Computed values

With HSE06 (relaxed in HSE06), we obtain for interstitial O in amorphous Ga-Zn oxide (Ga:Zn = 1:1) (at a site where it rests at charge 0 as a peroxide ion, with O bonded to Ga at 1.92 Å, Ga at 1.93 Å, and O bonded to Zn at 2.04 Å, Zn at 2.13 Å, Fermi level at the conduction band minimum, against ½O2) (remark: a learned potential made the glass; not checked against measurements, and a related check on crystals missed; one site in one model; may include the glass's own relaxation) an E_f (q = 0) of 1.17 eV.
With r2SCAN, we obtain for interstitial O near the a-Al₂O₃/a-In₃GaZn₂O₈ interface (2.2 Å into the amorphous Al2O3 from interface 1, bonded to 1 Al + 1 In + 1 O at charge +2, bonded to 2 Al + 1 In at charge -2, Fermi level at the VBM of amorphous In3GaZn2O8, against O2 molecules) (remark: one site in one model; not checked against measurements) an E_f (q = +1) of 0.78 eV and an E_f (q = 0) of 1.06 eV.
Calculations on a near-interface Si vacancy in Si₃N₄/Si(111) (0.7 Å into the Si from interface 1, at a site bonded to 1 N + 3 Si, Fermi level at the VBM of Si, against Si) with r2SCAN (remark: one site in one model; the defect moves or rebonds away from this site; includes a wider rearrangement of the stack; not checked against measurements) yield an E_f (q = +2) of 3.52 eV and an E_f (q = +1) of 3.64 eV.
With HISS, we obtain for Cl_i in a-In-Ga-Zn-O (In:Ga:Zn = 5:1:3) (at a site where it rests at charge -1 as a chloride ion, with Cl bonded to In at 2.75 Å, In at 2.77 Å, In at 2.81 Å, Fermi level at the conduction band minimum, against ½Cl2) (remark: a learned potential made the glass; not checked against measurements; one site in one model; includes a lasting rearrangement of the glass) an E_f (q = -1) of -2.15 eV.
Calculations on the cyclic adsorbate cyclo[C(CH₃)(NCH₃)N(CH₃)SiH] on a Ni(111) slab with r2SCAN+rVV10//rev-vdW-DF2 (remark: the same calculation in rev-vdW-DF2 missed its lab check; some starts fell apart, so it may be short-lived) yield a formation energy referenced to gas-phase CH₄, NH₃, SiH₄ and H₂ of 3.16 eV.
Calculations on SiF₃ adsorbed on silicon-terminated ZrSi₂(021) (lattice axes c < a < b) with rev-vdW-DF2 (remark: this method missed its lab check) yield a formation energy (gas-phase references: HF, SiH₄, H₂) of -4.72 eV.
Calculations on O_i in a-In-Ga-Zn-O (In:Ga:Zn = 2:3:1) (at a site where it rests at charge 0 as a peroxide ion, with O bonded to In at 2.11 Å, In at 2.17 Å, and O bonded to In at 2.12 Å, In at 2.12 Å, Fermi level at the conduction band minimum, against ½O2) with r2SCAN (remark: a learned potential made the glass; not checked against measurements, and a related check on crystals missed; one site in one model; includes a lasting rearrangement of the glass) yield an E_f (q = -2) of -1.36 eV.
With HSE06+D3(BJ), we obtain for an O vacancy near the interface between amorphous SiO₂ and monolayer MoS₂, SiO₂ on top (4.1 Å into the amorphous SiO2 from interface 1, at a site bonded to 2 Si, Fermi level at the VBM of monolayer MoS2, against O2 molecules) (remark: one site in one model; includes a wider rearrangement of the stack; not checked against measurements) an E_f (q = +2) of 6.11 eV.
With r2SCAN+rVV10//rev-vdW-DF2, we obtain for atomic N adsorbed on Si-terminated NbSi₂(10-12) precovered with 2.0 N per nm² (1.53 nm² cell) (remark: the same calculation in rev-vdW-DF2 missed its lab check on clean surfaces; the surface itself rearranges; the search may have missed a lower arrangement of the layer) a formation energy referenced to gas-phase NH₃ and H₂ of -0.25 eV and a shift in adsorption energy vs. the clean surface (positive if weaker) of 0.02 eV.
Calculations on interstitial O near the a-Al₂O₃/a-InGaZnO₄ interface (5.0 Å into the amorphous Al2O3 from interface 2, bonded to 1 O at charge +2, bonded to 3 Al at charge -2, Fermi level at the VBM of amorphous InGaZnO4, against O2 molecules) with r2SCAN (remark: one site in one model; its depth differs with its charge; not checked against measurements) yield an E_f (q = +1) of 0.65 eV and an E_f (q = -2) of 3.05 eV.
With optB88-vdW//rev-vdW-DF2, we obtain for the cyclo-C(CH₂CH₂)CHCHCHCH adsorption structure on RuAl(110) with Al/Ru surface termination (remark: the same calculation in rev-vdW-DF2 missed its lab check) a formation energy referenced to gas-phase CH₄ and H₂ of 5.82 eV.
With r2SCAN, we obtain for near-interface H interstitial in nitrided SiO₂/4H-SiC on the polar faces (0.2 Å into the amorphous SiO2 from interface 2, the C face, (000-1), of 4H-SiC against nitrided SiO2, bonded to 1 N at charge +1, bonded to 1 C at charge -1, Fermi level at the VBM of 4H-SiC, against H2 molecules) (remark: one site in one model; includes a wider rearrangement of the stack; its rebonding leaves an atom further out short of a bond; not checked against measurements) an E_f (q = 0) of -0.12 eV and an E_f (q = -1) of 1.06 eV.
With RPBE//rev-vdW-DF2, we obtain for SiH₃SiH₂SiH₂* on TaSi₂(10-12) (Si-terminated) with 6.5 I per nm² pre-adsorbed (1.53 nm² cell) (remark: the same calculation in rev-vdW-DF2 missed its lab check on clean surfaces; an adsorbed state may be short-lived; the search may have missed a lower arrangement of the layer) a formation energy referenced to gas-phase SiH₄ and H₂ of 2.22 eV and a shift in adsorption energy vs. the clean surface (positive if weaker) of 2.59 eV.
Calculations on Zr(CH3CH(CH2)CH3)I3 adsorbed on Al-terminated D023-ZrAl3(110) with optB88-vdW//rev-vdW-DF2 (remark: the same calculation in rev-vdW-DF2 missed its lab check) yield a formation energy ΔE_f with respect to solid zirconium and gaseous CH₄, HI and H₂ of -4.17 eV.
With rev-vdW-DF2, we obtain for Ni(CH3N(CH2)CH2CH2N(CH3)CH3) adsorbed on Al-terminated Ni2Al3(10-11) (remark: this method missed its lab check) a formation energy ΔE_f with respect to solid nickel and gaseous CH₄, NH₃ and H₂ of 3.95 eV.
With HISS, we obtain for V_O defect in the interface region of a-HfO₂ on a-In₂O₃ (5.0 Å into the amorphous In2O3 from interface 1, at a site bonded to 4 In, Fermi level at the VBM of amorphous In2O3, against O2 molecules) (remark: one site in one model; the defect moves or rebonds away from this site; not converged with the cell's size; a lower structure may be missing; not checked against measurements) an E_f (q = +2) of -4.49 eV.